Simulation summary

alpha-quartz silicon(IV) oxide [P3221, No. 154], Si-site Ga, charge 0, spin 1/2, about C1 symmetry, nucleus: O with 2 Si at 1.59 to 1.63 Å, 2.54 Å from the atom with the most spin; hybrid DFT (HSE06) (remark: HSE06, which gave the structure, may spread the hole too far); isotropic ¹⁷O hyperfine coupling a -3.84 MHz; axial ¹⁷O hyperfine coupling b (A∥ = a + 2b) -14.0 MHz; quadrupole coupling eQVzz/h of ¹⁷O -5.16 MHz; field-gradient asymmetry η 0.59; net spin on the atom (in its Voronoi cell) 0.075 electrons; net s spin on the atom (in its PAW sphere) 0.001 electrons
corundum (aluminum(III) oxide), O-site C, charge +3, spin 1/2, about C1 symmetry, nucleus: O with 4 Al at 1.85 to 1.97 Å, 2.52 Å from the atom with the most spin; r²SCAN on HSE06 geometries (remark: in a test radical the isotropic part was over 25% off the all-electron value); isotropic ¹⁷O hyperfine coupling a -17.6 MHz; axial ¹⁷O hyperfine coupling b (A∥ = a + 2b) -8.31 MHz
cubic diindium trioxide, F at an interstitial site, charge 0, spin 1/2, about C1 symmetry, nucleus: O with 4 In at 2.14 to 2.23 Å, 2.67 Å from the atom with the most spin; DD-PBE0 on HSE06 geometries; isotropic ¹⁷O hyperfine coupling a -10.9 MHz; axial ¹⁷O hyperfine coupling b (A∥ = a + 2b) -11.1 MHz; quadrupole coupling eQVzz/h of ¹⁷O 0.98 MHz; net spin on the atom (in its Voronoi cell) 0.061 electrons
monoclinic hafnium(IV) oxide [P21/c, No. 14], Hf-site Mn, charge 0, spin 3/2, about C1 symmetry, nucleus: O with 1 Mn at 2.03 Å and 3 Hf at 2.16 to 2.27 Å, 2.03 Å from the atom with the most spin; PBEsol on HSE06 geometries; isotropic ¹⁷O hyperfine coupling a 0.76 MHz; axial ¹⁷O hyperfine coupling b (A∥ = a + 2b) 1.65 MHz; quadrupole coupling eQVzz/h of ¹⁷O -3.37 MHz; net spin on the atom (in its Voronoi cell) -0.004 electrons
monoclinic zirconium(IV) oxide, Zr-site Cu, charge -2, spin 1/2, about C1 symmetry, nucleus: O with 1 Cu at 1.96 Å and 3 Zr at 2.13 to 2.25 Å, 1.96 Å from the atom with the most spin; DD-PBE0 on HSE06 geometries; isotropic ¹⁷O hyperfine coupling a -33.7 MHz; axial ¹⁷O hyperfine coupling b (A∥ = a + 2b) -9.07 MHz; quadrupole coupling eQVzz/h of ¹⁷O -1.52 MHz; net spin on the atom (in its Voronoi cell) 0.049 electrons
hexagonal lanthanum sesquioxide [P-3m1, No. 164], La-site vacancy complexed with an O-site vacancy, charge -2, spin 1/2, on the O site with 4 La at a mean 2.39 Å, about Cs symmetry, nucleus: O with 6 La at 2.65 to 2.88 Å, 5.11 Å from the atom with the most spin; PBEsol on HSE06 geometries; isotropic ¹⁷O hyperfine coupling a -2.39 MHz; axial ¹⁷O hyperfine coupling b (A∥ = a + 2b) -0.75 MHz; quadrupole coupling eQVzz/h of ¹⁷O 0.75 MHz; net spin on the atom (in its Voronoi cell) 0.030 electrons
indium gallium zinc oxide [P2/m, No. 10], Zn-site vacancy complexed with a Zn-site vacancy, Ga and Zn ordered in rows, charge -1, spin 1/2, about C1 symmetry, nucleus: O with 1 O at 1.31 Å and 1 Ga at 2.00 Å, 1.31 Å from the atom with the most spin; PBEsol on HSE06 geometries; isotropic ¹⁷O hyperfine coupling a -18.7 MHz; axial ¹⁷O hyperfine coupling b (A∥ = a + 2b) -75.8 MHz; quadrupole coupling eQVzz/h of ¹⁷O -13.1 MHz; net spin on the atom (in its Voronoi cell) 0.453 electrons
hafnium zirconate [Pc, No. 7], Hf-site Mg, polar orthorhombic phase, Hf and Zr in alternate (001) planes, charge -1, spin 1/2, about C1 symmetry, nucleus: O with 1 Mg at 2.11 Å, 1 Hf at 2.26 Å and 1 Zr at 2.28 Å, with the most spin; DD-PBE0 on HSE06 geometries; isotropic ¹⁷O hyperfine coupling a -43.1 MHz; axial ¹⁷O hyperfine coupling b (A∥ = a + 2b) -124 MHz; quadrupole coupling eQVzz/h of ¹⁷O -14.2 MHz; net spin on the atom (in its Voronoi cell) 0.832 electrons
beta-gallium sesquioxide, Ga-site Cu, charge -1, spin 1/2, on the Ga site with 6 O at a mean 2.00 Å, about C1 symmetry, nucleus: O with 3 Ga at 1.83 to 2.01 Å and 1 Cu at 2.25 Å, 2.25 Å from the atom with the most spin; hybrid DFT (HSE06); isotropic ¹⁷O hyperfine coupling a -5.14 MHz; axial ¹⁷O hyperfine coupling b (A∥ = a + 2b) -2.77 MHz; quadrupole coupling eQVzz/h of ¹⁷O 3.67 MHz; field-gradient asymmetry η 0.86; net spin on the atom (in its Voronoi cell) 0.010 electrons; net s spin on the atom (in its PAW sphere) 0.001 electrons
ZrSiO4 [I41/amd], N on O's site, charge 0, spin 1/2, about Cs symmetry, nucleus: O with 1 Si at 1.63 Å and 2 Zr at 2.13 to 2.27 Å, 3.07 Å from the atom with the most spin, mean of 2 alike; DD-PBE0 on HSE06 geometries; isotropic ¹⁷O hyperfine coupling a -1.69 MHz; axial ¹⁷O hyperfine coupling b (A∥ = a + 2b) -1.51 MHz; quadrupole coupling eQVzz/h of ¹⁷O -2.70 MHz; net spin on the atom (in its Voronoi cell) 0.008 electrons
B1 magnesium monoxide, O-site C, charge -1, spin 1/2, about D3d symmetry, nucleus: O with 6 Mg at 2.04 to 2.14 Å, 3.07 Å from the atom with the most spin, mean of 6 alike; PBEsol on HSE06 geometries; isotropic ¹⁷O hyperfine coupling a 3.13 MHz; axial ¹⁷O hyperfine coupling b (A∥ = a + 2b) 0.08 MHz; quadrupole coupling eQVzz/h of ¹⁷O 0.85 MHz; net spin on the atom (in its Voronoi cell) -0.002 electrons
Si2N2O [Cmc21], vacancy of Si, charge -1, spin 1/2, about C1 symmetry, nucleus: O with 2 Si at 1.62 to 1.63 Å, 2.64 Å from the atom with the most spin; DD-PBE0 on HSE06 geometries (remark: this charge is never the stable one); isotropic ¹⁷O hyperfine coupling a -7.20 MHz; axial ¹⁷O hyperfine coupling b (A∥ = a + 2b) -6.11 MHz; quadrupole coupling eQVzz/h of ¹⁷O -5.29 MHz; net spin on the atom (in its Voronoi cell) 0.032 electrons
zircon-type hafnium(IV) silicate, O-site N, charge 0, spin 1/2, about Cs symmetry, nucleus: O with 1 Si at 1.62 Å and 2 Hf at 2.11 to 2.26 Å, 2.81 Å from the atom with the most spin, mean of 2 alike; r²SCAN on HSE06 geometries (remark: in a test radical the isotropic part was over 25% off the all-electron value); isotropic ¹⁷O hyperfine coupling a -2.79 MHz; axial ¹⁷O hyperfine coupling b (A∥ = a + 2b) -3.17 MHz